Simulation summary

## interstitial H near the interface of nitrided SiO2 on 4H-SiC(11-20), 3.8 Å into the amorphous SiO2 from interface 2, bonded to 1 N at charge +1, bonded to 1 Si at charge -1
r²SCAN results
remark: one site in one model; one charge is only metastable; its depth differs with its charge; the same calculation in HSE06 missed its lab check
Fermi level above the 4H-SiC VBM at which charge states +1 and 0 have equal formation energy: 3.22 eV